Computed values

crystal, method, remark, result
"crystalline W3YC4 in contact with a-Al2O3, interfacial oxygen 7 nm⁻²", r2SCAN with HSE06 band edges, a learned potential made the glass; doubtful, hole barrier 4.067 eV
Fm-3m TbAs(100) on R-3m Bi2Se3(0001), r2SCAN+rVV10 with HSE06 band edges, this method failed a lab check: a barrier's change between two metals on one substrate; 4f levels left out, hole barrier 1.15 eV
crystalline Au3W on amorphous Al2O3 with 2 O/nm² between them, r2SCAN with HSE06 band edges, a learned potential made the glass; doubtful, hole barrier 3.195 eV
crystalline Ir3Au in contact with a-HfO2, r2SCAN with HSE06 band edges, a learned potential made the glass; doubtful, hole barrier 2.824 eV
"largely disordered PbPt in contact with a-HfO2, interfacial oxygen 2 nm⁻²", r2SCAN with HSE06 band edges, a learned potential made the glass; doubtful, hole barrier 3.02 eV
single-layer BiOI/W(110), r2SCAN+rVV10 with HSE06 band edges, "this method failed a lab check: a barrier's change between two contacts, against spectra", hole barrier 2.628 eV
amorphous Si3N4 on Al0.25Ga0.75N(0001), r2SCAN with dielectric-dependent hybrid r2SCAN band edges, this method missed its lab check, hole barrier -0.89 eV; photoemission threshold 5.70 eV
"crystalline W3Rh in contact with a-HfO2, interfacial oxygen 2 nm⁻²", r2SCAN with HSE06 band edges, a learned potential made the glass; doubtful, hole barrier 3.64 eV
single-layer PbI2/NbN(100), r2SCAN+rVV10 with HSE06 band edges, "the sheet didn't stay whole; this method failed a lab check: a barrier's change between two contacts, against spectra", hole barrier 2.38 eV
GaN covered by a-Mg0.7P0.3O1.45, r2SCAN with hybrid band edges, a learned potential made the glass, hole barrier 1.332 eV
4H-SiC covered by a-YO1.09N0.27, r2SCAN with hybrid band edges, a learned potential made the glass, hole barrier 0.979 eV
"crystalline WN in contact with a-Al2O3, interfacial oxygen 4.5 nm⁻²", r2SCAN with HSE06 band edges, a learned potential made the glass; doubtful, hole barrier 3.11 eV
Nb3Si in contact with a-ZrO2, r2SCAN with HSE06 band edges, a learned potential made the glass; doubtful, hole barrier 3.971 eV
amorphous Nb0.7Hf0.3O2.35 on GaN, r2SCAN with hybrid band edges, a learned potential made the glass, hole barrier 1.51 eV
"crystalline Cu in contact with a-HfO2, interfacial oxygen 4.5 nm⁻²", r2SCAN with HSE06 band edges, a learned potential made the glass; doubtful, hole barrier 2.368 eV
BaCo in contact with a-SiO2, r2SCAN with HSE06 band edges, a learned potential made the glass; doubtful, hole barrier 6.514 eV
"largely disordered AlMg in contact with a-ZrO2, interfacial oxygen 4.5 nm⁻²", r2SCAN with HSE06 band edges, a learned potential made the glass; doubtful, hole barrier 4.391 eV
crystalline HfTiN2 on amorphous HfSiO4, r2SCAN with HSE06 band edges, a learned potential made the glass; doubtful, hole barrier 4.904 eV
"crystalline Hf3AlC4 in contact with a-Al2O3, interfacial oxygen 2 nm⁻²", r2SCAN with HSE06 band edges, a learned potential made the glass; doubtful, hole barrier 4.719 eV
crystalline Tc on amorphous HfO2 with 7 O/nm² between them, r2SCAN with HSE06 band edges, a learned potential made the glass; doubtful, hole barrier 2.975 eV
LuNb in contact with a-Al2O3, r2SCAN with HSE06 band edges, a learned potential made the glass; doubtful, hole barrier 4.896 eV
GaN covered by a-Sc0.9Ga0.1O1.5, r2SCAN with hybrid band edges, a learned potential made the glass, hole barrier 1.002 eV
"crystalline Al in contact with a-ZrO2, interfacial oxygen 2 nm⁻²", r2SCAN with HSE06 band edges, a learned potential made the glass; doubtful, hole barrier 4.26 eV
crystalline Au3W on amorphous ZrO2 with 2 O/nm² between them, r2SCAN with HSE06 band edges, a learned potential made the glass; doubtful, hole barrier 3.062 eV